Simulation summary

Ni₆PtFe in P4/mmm, tetragonal
functional: DFT-LDA
total magnetic moment per atom: 0.83 Bohr magnetons per atom